Computed values

AM05 run on CsKHgTe (F-43m, #216) finished: volume = 38.9 Å3/atom
rVV10 run on ordered InGaTe0.5S2.5 (Cm, #8) finished: volume = 25.0 Å3/atom